Calculated properties

Q: What does r²SCAN+rVV10 with HSE06 band edges give for a vertical WTe2/PtSeTe heterostructure of monolayers?
A: The conduction band lineup (WTe2 measured from PtSeTe) is 0.044 eV.